First-principles data

Task: estimate the r²SCAN with HSE06 band edges result for La on Ba's site in BaAl2O(BO3)2 [R32] (remark: further charges may be stable).
Answer: no. of unpaired e⁻ (charge +1) 0.00 and no. of unpaired e⁻ (charge 0) 1